Compound	Space group	Theory	Remark	Density of states within about 0.4 eV of the Fermi level [states/eV per atom]
Ba4Zn6AlTlSn8	I-42m	r²SCAN+SOC	doubtful	0.236